CaAuAs (space group P-6m2), +3% uniaxial strain along [1-100] by optPBE-vdW (remark: without LO-TO splitting) => maximum zone-center phonon frequency (no LO-TO splitting) 172 cm^-1
Cd4SSe2Te (space group P-4m2), at 2 GPa by PET-OMAD-S (machine-learned potential) => wavenumber of the lowest-lying optical phonon at the Brillouin zone centre (negative if imaginary) 26.11 cm^-1
TaNb2AsBi2 (space group Imm2, #44) by SG4 => V/N 20.6 Å³ per atom
V2CSn MAX phase by r²SCAN (remark: without LO-TO splitting) => maximum zone-center phonon frequency (no LO-TO splitting) 674 cm^-1